r2SCAN+rVV10 run on orthorhombic TiSi(001)/cubic Ir(111) finished: work of separation = 4.57 J/m², shortest distance across = 2.30 Å, contact potential = -1.68 eV
r2SCAN+rVV10 run on hexagonal La(0001)/cubic GaP(111)B (remark: this method failed a lab check: work of separation) finished: work of separation = 2.79 J/m²
r2SCAN+rVV10 run on rutile-type IrO2(110)/L12-ordered CuAu3(100) finished: work of separation = 2.19 J/m², shortest distance across = 1.86 Å, contact potential = 1.08 eV
r2SCAN+rVV10 run on face-centered cubic Pt(100)/layered perovskite Ca3Ti2O7(100) (remark: this method failed a lab check: work of separation) finished: work of separation = 1.55 J/m²